Calculated properties

According to a test of r²SCAN+rVV10's magnetic order (no splitting calculated), NH4CrCl3 [Pnma, No. 62] has a HSE06-calculated average altermagnetic (AM) splitting of opposite-spin bands of 0.000 eV. At the r²SCAN+rVV10 level, Cu3Cr2F17 [C2/m, No. 12] shows a largest local moment of 1.52 μB, a μ_0M_s of 0.00 T and an energy gain of the FM state over the most stable alternative spin configuration of -74 meV per magnetic atom.